At the a learned potential level, CaCo2Si2 in I4/mmm, #139 (pair: Co Si) shows a minimum MLIP antisite pair formation energy (cells relaxed with the MLIP, not with DFT) of 2.86 eV and a ΔE of the lowest-energy other atomic arrangement vs. the reference crystal by machine-learning force field (minimal cells, or any cell if clearly more stable than the reference, MLFF-relaxed and not DFT-relaxed) of 246 meV atom⁻¹.